Simulation summary

La2Co3Ge [No. 166] / r2SCAN meta-GGA / magnetic moment per atom: 0.00 μ_B/atom
MnPd3Cu3 [No. 176] / r2SCAN meta-GGA / magnetic moment per atom: 0.66 μ_B/atom
Ba3MnTi2O8 [No. 164] / r2SCAN+U / magnetic moment per atom: 0.36 μ_B/atom
Tl2CdU2Se6 [C2/m] / r2SCAN+rVV10 / magnetic moment per atom: 0.00 μ_B/atom